We ran PBEsol on the Fe$_{3}$NiSi$_{2}$(010) surface in Amm2 (t$_{film}$ = 7.8 Å) and found that its surface energy is 1.8 J/m².
Experimentally, Ni (Fm-3m) has a mean surface energy of 1.94 J/m² (at melting point, in vacuum, zero creep). We ran PBEsol on the Ni(111) surface in Fm$\bar{3}$m (t$_{film}$ = 16.0 Å) and found that its surface energy is 2.3 J/m².
When the (110) surface of PtNiSi2 in P4mm (6.9 Å film) is calculated with LDA, the surface energy is 1.0 J/m².
When the ScTaMnCo(110) surface in P4mm (t$_{film}$ = 8.6 Å) is calculated with r²SCAN (remark: doubtful), the surface energy is 2.5 J/m².
When the (0001) surface of C40 VSi2 in P6222 (8.4 Å film) is calculated with LDA (remark: doubtful: it includes the strain energy of another functional's geometry), the surface energy is 2.5 J/m².
When a (110) slab of carobbiite (KF) (t$_{film}$ = 11.3 Å) is calculated with PET-MAD-S 1.6+D3(BJ) (machine-learned potential), the surface energy is 0.6 J/m².
When the Mo$_{3}$CrN$_{4}$(10$\bar{1}$0) surface in P$\bar{3}$m1 (t$_{film}$ = 12.3 Å) is calculated with LDA (remark: doubtful: it includes the strain energy of another functional's geometry), the surface energy is 2.6 J/m².
We ran PBE on the ordered Hf$_{0.5}$Zr$_{0.5}$(10$\bar{1}$0) surface in R$\bar{3}$m (t$_{film}$ = 6.3 Å) and found that its surface energy is 1.8 J/m².
When the B4 ZnO(10$\bar{1}$0) surface (t$_{film}$ = 8.4 Å) is calculated with PBE (remark: doubtful: it includes the strain energy of another functional's geometry), the surface energy is 0.9 J/m².
When the ferroelectric orthorhombic HfO$_{2}$(010) surface (t$_{film}$ = 15.1 Å) is calculated with PBE, the surface energy is 1.8 J/m².
We ran PBEsol on the (001) surface of Mo2C in Pbcn (10.4 Å film) and found that its surface energy is 3.6 J/m².
We ran MACE-MPA-0 (machine-learned potential) on the HgInAlO$_{4}$(11$\bar{2}$0) surface in R3m (t$_{film}$ = 8.4 Å) and found that its surface energy is 0.6 J/m².
We ran rev-vdW-DF2 on the Li$_{3}$Al$_{2}$(10$\bar{1}$1) surface in R$\bar{3}$m (t$_{film}$ = 11.1 Å) (remark: doubtful: it includes the strain energy of another functional's geometry) and found that its surface energy is 0.9 J/m².
We ran rev-vdW-DF2 on the (001) surface of FeB-type MnB in Pnma (4.1 Å film) (remark: doubtful: it includes the strain energy of another functional's geometry) and found that its surface energy is 3.4 J/m².
When the HfMoCN(11$\bar{2}$0) surface in P3m1 (t$_{film}$ = 6.0 Å) is calculated with PBE, the surface energy is 2.5 J/m².
When the alpha-PbO$_{2}$(100) surface in Pbcn (t$_{film}$ = 10.1 Å) is calculated with r²SCAN, the surface energy is 1.3 J/m².